First-principles data

a mean-field microkinetic model on optB88-vdW//rev-vdW-DF2 (worse than guessing on published processes) run on thermal ALD of NiAl on Al/Ni-terminated NiAl(110) from Ni(iPr-dad)2, then Al(CH3CH(CH2)CH3)3, doses: 10 Pa for 2 s then 100 Pa for 10 s, with 5 s purges, iPr-dad: 1,4-diisopropyl-1,4-diazabutadiene (remark: this model missed its lab check; the model has no sink for the precursor's carbon, so any that stays limits growth; no growth of NiAl, with solid C favoured; that may be false, as this functional puts deposition too far uphill) finished: net Al growth per cycle (100 °C) = 0.00 atoms/nm², net Ni growth per cycle (100 °C) = 0.00 atoms/nm²